La2RhNiB2N2 (P-4m2, No. 115) by PBEsol+DMFT → largest lasting moment of a d shell in the paramagnet 0.032 μB, largest instantaneous moment of a d shell 1.222 μB
ZrMoO4 (Cmmm), neutral Mo vacancy, 24-atom cell by PBEsol+DMFT → largest lasting moment of a d shell in the paramagnet 1.756 μB, largest instantaneous moment of a d shell 2.143 μB
intermetallic MnAl6 (Cmcm, No. 63), Cr_Mn center, 1 in every 4 substituted by PBEsol+DMFT → largest lasting moment of a d shell in the paramagnet 0.361 μB, largest instantaneous moment of a d shell 1.955 μB
intermetallic Ni4Cu5 (I4/mmm, No. 139), Fe_Ni center, 1 in every 12 substituted by PBEsol+DMFT → largest lasting moment of a d shell in the paramagnet 2.453 μB, largest instantaneous moment of a d shell 2.658 μB
ScFe6Ge6 (scandium iron germanide) (P6/mmm, No. 191) by PBEsol+DMFT (remark: not the ground state) → largest lasting moment of a d shell in the paramagnet 1.187 μB, largest instantaneous moment of a d shell 2.028 μB, mass enhancement of the quasiparticles 2.809
intermetallic NiCu2(10-11) (P-3m1, No. 164), 10.2 Å thick film by PBEsol+DMFT → largest lasting moment of a d shell in the paramagnet 0.352 μB, largest instantaneous moment of a d shell 1.006 μB, mass enhancement of the quasiparticles 1.960
intermetallic Mg2Pd4Sn3, (001) film, thickness ≈ 9 Å, indexed as {0001} in the underlying hexagonal cell, Si substituted for the outermost Sn by PBEsol+DMFT → largest lasting moment of a d shell in the paramagnet 0.000 μB, largest instantaneous moment of a d shell 0.651 μB, mass enhancement of the quasiparticles 1.004
AgCu2MnSe4 (silver copper manganese selenide) (I-42m, No. 121) by PBEsol+DMFT → largest lasting moment of a d shell in the paramagnet 3.492 μB, largest instantaneous moment of a d shell 3.721 μB